- monofluorosilane (P2$_1$/c): rMS-RPBEl computed E$_g$ (direct) 6.852 eV
- silver gold tin antimonide Ag$_5$Au$_2$SnSb (Imm2), on the lattice of In5Au2SnSb: DFT (PBEsol) average nearest-neighbor distance 2.809 Å, mean radius of the first coordination shell around the silver site 3.068 Å